When a Pb atom occupying a Ti lattice site (Pb_Ti) in ilmenite-type NiTiO3 (on 1 of 8 sublattice sites) is calculated with PBEsol+U (remark: not the ground state), the total magnetic moment per cell is 16 μB and the maximum spin magnetic moment on a single atom is 1.755 μB.
We ran DD-RSH-CAM on Sb substituting for Se in MgPb2S2Se (I4/mmm) (1 in 5) (remark: doubtful: the run may have ended in a false, metastable or unconverged electronic or spin state) and found that its computed largest spacing between adjacent energy levels near the Fermi level is 0.964 eV, its total magnetic moment per cell is 0.250 μB and its maximum spin magnetic moment on a single atom is 0.084 μB.
We ran WC on a Pb atom occupying a Si lattice site (Pb_Si) in Mg2 O4 Si1 (P-3m1) (on 1 of 4 sublattice sites) (remark: doubtful) and found that its computed largest spacing between adjacent energy levels near the Fermi level is 2.268 eV. As measured, undoped Mg2 O4 Si1 (forsterite, olivine, Pnma) has a band gap of 8.8 eV (approximate).
When a sheet of Sb4STe5 is calculated with BLYP (remark: doubtful), the IP is 4.59 eV.
We ran mBEEF on an Al atom occupying a Li lattice site (Al_Li) in Li1 Ni2 P2 (I4/mmm) (on 1 of 5 sublattice sites) (remark: doubtful: it includes the strain energy of another functional's geometry) and found that its substitution energy E_sub is 1.50 eV.
We ran GGA-PBEsol on Bi1 In2 Sb1 (P-4m2) and found that its computed band gap is 0.00 eV.
We ran PBEsol+SOC on the (110) surface plane of Nb2 Ti1 V1 (F-43m) (d_slab = 4.5 Å) (remark: doubtful) and found that its workfunction is 4.43 eV.
When Mn1 Pt1 Se4 (P2/m) is calculated with r2SCAN+rVV10, the cell parameter a is 5.497 Å, the lattice constant b is 3.673 Å, the cell length c is 6.312 Å, the ρ_calc is 7.375 g/cm3, the mean nearest-neighbour distance is 2.509 Å and the β (conventional cell) is 90.36 deg.
We ran r²SCAN on the (101) surface plane of Co3 Si1 (I4/mcm) (d_slab = 8.0 Å) (remark: doubtful) and found that its surface formation energy is 1.70 J/m².
We ran HSE on a (001) film of La4GeSb (about 9 Å thick (on the ordered crystal's own axes)) and found that its workfunction is 3.49 eV.
We ran GGA-PBEsol on the (010) surface of YWN3 (Ama2) (21.7 Å film) and found that its surface formation energy is 1.04 J/m².
When Ni5In (Cmmm) is calculated with HSE, the magnetization M is 0.53 μ_B/atom.
When a W atom occupying a Hf lattice site (W_Hf) in Co7 Ge6 Hf4 (Im-3m) (on 1 of 8 sublattice sites) is calculated with HISS (remark: doubtful: the cells may be in different spin or electronic states, so their differences needn't come from the stated change), the N(E) within ~0.4 eV of EF is 0.203 states/eV per atom.
When a neutral Ni vacancy in FePt2Ni (P4/mmm) (32-atom cell) is calculated with GGA-PBEsol, the N(E) within ~0.4 eV of EF is 0.900 states/eV per atom, the degree of spin polarisation around EF is -49.50 %, the total magnetic moment per cell is 37.38 μB and the maximum spin magnetic moment on a single atom is 3.215 μB.
We ran HSE on the (11-20) surface plane of Fr1 I2 K1 (R-3m) (d_slab = 13.0 Å) and found that its computed Eg^dir is 4.160 eV.
We ran r²SCAN on the (10-10) surface plane of Ir3 Y2 Zr1 (P6_3/mmc) (d_slab = 9.8 Å) and found that its N(E) within ~0.2 eV of EF is 0.657 states/eV per atom.